Computed values

Compound	Space group	System	Functional	Remark	Result
h-boron nitride	-	v_N-B_N pair	HSE06	B_N–v_N(-1) has rearranged away from the named sites	total magnetic moment in charge state -1 0 μB
baddeleyite-type hafnium oxide	-	Sr_Hf-Sr_Hf pair	HSE06	the host may rearrange around Sr_Hf–Sr_Hf(0)	total magnetic moment in charge state 0 0 μB
diamond cubic silicon	No. 227	v_Si-P_Si pair	HSE06	another spin is within 0.1 eV	total magnetic moment in charge state -1 0 μB
4H-silicon carbide	-	N_C-B_C pair	HSE06	-	total magnetic moment in charge state +1 1 μB; total magnetic moment in charge state 0 0 μB
c-indium oxide	-	Ti_In-C_O pair	HSE06	the host may rearrange around C_O–Ti_In(+5); C_O–Ti_In(+5) may not be converged	total magnetic moment in charge state +5 0 μB
m-zirconia	-	Sr_Zr-La_Zr pair	HSE06	the host may rearrange around La_Zr–Sr_Zr(0)	total magnetic moment in charge state 0 1 μB
wurtzite AlN	P63mc	Be on Al's site next to Ti on Al's site	HSE06	-	total magnetic moment in charge state +1 1 μB; total magnetic moment in charge state 0 0 μB; total magnetic moment in charge state -1 1 μB; total magnetic moment in charge state -2 2 μB
B3 aluminum arsenide	-	H_i-Be_Al pair	HSE06	Be_Al–H_i(-2) is lower with its parts further apart	total magnetic moment in charge state -2 0 μB
α-quartz silica	No. 154	Ge_Si-Ge_Si pair	HSE06	-	total magnetic moment in charge state 0 0 μB
InGaZnO4	P2/m	N on O's site next to interstitial H, an ordered alloy	HSE06	N_O–H_i(+5) may not be converged	total magnetic moment in charge state +5 1 μB
tungstenite (tungsten disulfide)	No. 194	v_W-v_S pair	HSE06	another spin is within 0.1 eV	total magnetic moment in charge state -2 0 μB
alpha-alumina	-	v_Al-Mg_Al pair	HSE06	Mg_Al–v_Al(+2) can rearrange into a lower defect; the host may rearrange around Mg_Al–v_Al(+2); Mg_Al–v_Al can rearrange into a lower defect; another spin is within 0.1 eV	total magnetic moment in charge state +2 2 μB
cubic gallium arsenide	-	Zn_Ga-Mg_Ga pair	HSE06	Mg_Ga–Zn_Ga(-1) may not be converged	total magnetic moment in charge state -1 1 μB
beta-gallium oxide	-	v_O-In_Ga pair	HSE06	-	total magnetic moment in charge state +2 0 μB; total magnetic moment in charge state 0 0 μB
zincblende cadmium telluride	-	Cl_Te-Ag_Cd pair	HSE06	-	total magnetic moment in charge state 0 0 μB
zinc telluride (ZnTe)	No. 216	v_Zn-P_Te pair	HSE06	P_Te–v_Zn can rearrange into a lower defect	total magnetic moment in charge state -1 0 μB; total magnetic moment in charge state -2 1 μB; total magnetic moment in charge state -3 0 μB